DFT results

Crystal; System; Theory; Remark; DOS(EF) of cation plane 7 [per eV per cation]; DOS(EF) of cation plane 8 [per eV per cation]
a shorted capacitor of wurtzite Al0.67Sc0.33N (0001) between Mo(110) electrodes; 8 cation planes thick, ordered alloy with zigzag chains of the rarer cation, bcc Mo strained to fit the film, abrupt single-domain model, with 1/3 N added for each outermost cation at its top interface, polarized away from the top interface, planes counted from the interface that the polarization points away from; r2SCAN+rVV10; "not checked against measurements; an electrode reconstructed"; 0.010; 0.050
short-circuited RuAl(110)/wurtzite AlN(0001)/RuAl(110) capacitor; 8 cation planes thick, CsCl-type RuAl strained to fit the film, abrupt single-domain model, polarized from bottom to top, with one N vacancy in the outermost layer at the bottom interface, one per 83 Å², neutral cell, planes counted from the interface that the polarization points away from; r2SCAN+rVV10; "not checked against measurements; the electrode is strained by up to 6.2%; an electrode reconstructed"; 0.0061; 0.016